Simulation summary

optB86b-vdW on r²SCAN geometries predicts that W migration by the vacancy mechanism in Ti3SiC2 (space group P63/mmc) (on Si's site, paired with a vacancy of Si) (remark: the same calculation in r2SCAN missed its lab check) has an activation energy of diffusion at a fixed vacancy concentration of 0.98 eV.